First-principles data

Compound & Space group & Method & Cell volume per atom [Å³ per atom] \\
\hline
GeO16Pb7 & Immm & DFT (r2SCAN) & 13.5 \\